Crystal  Space group  Method  Remark  Excess enthalpy over a mechanical mixture of R3 CdZnSn₂O₆ and R3 CdZnGe₂O₆ [meV/atom]
ordered Cd₀.₅Zn₀.₅Sn₀.₅Ge₀.₅O₃  R3, rhombohedral  PBE  doubtful: the cell and its end members may not have kept one structure  1.829